According to LDA, Sr-alloyed rock-salt MgO containing 8 Sr in place of Mg per 16 formula units (one quasi-random cell, stress-free, space group P1, pseudocubic axes a ≤ b ≤ c) (remark: the same calculation in r2SCAN+rVV10 missed its lab check) has a soft-mode share of the b-axis lattice permittivity of 0.13.
According to GGA-PBEsol, the perovskite phase of SrTiO3 ((111) film clamped to the lattice of SrNbO3, space group Cc, pseudocubic axes a ≤ b ≤ c) (remark: the same calculation in r2SCAN+rVV10 missed its lab check; the cell is polar, so this may be a frozen ferroelectric's response; r2SCAN+rVV10 missed a lab check of how strain shifts anatase's soft mode; omits the quantum motion that keeps real SrTiO3 non-polar) has a soft-mode share of the b-axis lattice permittivity of 0.31.